Computed values

sodium tin chloride (NaSnCl3) (#161) by DFT-r2SCAN → shear modulus 4 GPa, Young's modulus 11 GPa
SrCrO4 (I41/a), (101) surface, no spin by DFT-r2SCAN → surface energy 0.57 J/m2
MgBi2Y6NaTe6 (#156) by r²SCAN+rVV10 → net magnetic moment 0.00 μB/atom
(0001)-oriented La2NaSi2SBr surface (#160) by DFT-PBEsol → surface energy 0.29 J/m2
copper magnesium indium sulfide (Cu2MgIn2S5) (#8) by phonons at Γ and the response to a field (r²SCAN) → static permittivity, as AMSET was given it 10.2, polar phonon's effective energy 35 meV
BaMgSiS4 (Ama2) by DFT-r2SCAN → net magnetic moment 0.00 μB/atom
In3O3F2 (C2/m) by DFT-HSE06 → calculated band gap 2.77 eV
MnGaO3 (Pmma) by DFT-HSE06 → largest atomic moment 3.31 μB, magnetisation 0.00 T, lead of parallel spins over the best other order -47 meV per magnetic atom
CaCoB4 (Cmmm) by DFT (LDA) → volume 8.9 Å³/atom
ordered RbInTe0.5S1.5 (#15) by r²SCAN+rVV10 → volume 32.2 Å³/atom
Li2SiN4S (I-4) by DFT-r2SCAN → volume 9.4 Å³/atom
L12-ordered PtFe3 by DFT-r2SCAN → density 11.47 g/cm³, energy above competing phases 54 meV/atom, cohesive energy 5.07 eV/atom, states at Fermi level 0.93 per eV per atom
Sr9W4O21 (R-3c) by DFT-r2SCAN → net magnetic moment 0.00 μB/atom
Li2HfC3N6 (#167) by r²SCANh → formation energy -0.72 eV/atom
bismuth niobium oxide (Bi2Nb8O7) (#139) by DFT-r2SCAN → volume 16.2 Å³/atom
MgTe (P63/mmc), temperature: 900, bands: hse06, carriers: electrons, doping: 19 by strained cells' stresses (r²SCAN+rVV10) → longitudinal modulus, as AMSET was given it 91 GPa
AlO2H (#160) by DFT-r2SCAN → largest coupling of a longitudinal thickness vibration 44.1 %, largest longitudinal piezoelectric strain coefficient 15.0 pC/N, largest longitudinal piezoelectric stress coefficient 3.56 C/m², largest transverse coefficient e31,f of a clamped film 0.68 C/m², largest longitudinal piezoelectric voltage coefficient 121.6 mV m/N, largest harvesting figure e31,f²/ε 6.0 GPa
TiO2-OI (Pbca) by r²SCANh (remark: without LO-TO splitting) → highest zone-center phonon frequency 848 cm-1; vs lab value: TiO2 (rutile, P42/mnm): highest zone-centre phonon = 826 cm⁻¹ (B2g, highest Raman-active mode)
lithium aluminum germanide (LiAlGe5) (#5) by r²SCAN+rVV10 → formation energy -0.05 eV/atom
BeGaAsTe (R3m) by r²SCAN+rVV10 → volume 22.5 Å³/atom
magnesium palladium antimonide (Mg2PdSb) (#216) by DFT-r2SCAN → density 5.86 g/cm³, energy above competing phases 394 meV/atom, cohesive energy 2.74 eV/atom, states at Fermi level 0.59 per eV per atom
niobium molybdenum oxide (NbMoO4) (#109) by r²SCANh → net magnetic moment 0.00 μB/atom
(0001)-oriented 1T-ZrTe2 surface (#164) by r²SCAN+D4 → surface energy 0.13 J/m2
tantalum manganese iron antimonide (Ta9MnFe10Sb10) (#115) by DFT-r2SCAN → volume 17.2 Å³/atom